Computed values

Calculations on a 5-layer stack of WS2 in AbA BcB CaC AbA CaC stacking (anion positions in capital letters, lowest atomic plane first) with DFT (LDA) (remark: not checked against measurements; the LDA lacks long-range dispersion) yield an interlayer adhesion energy per interface of 12.10 meV/Å^2.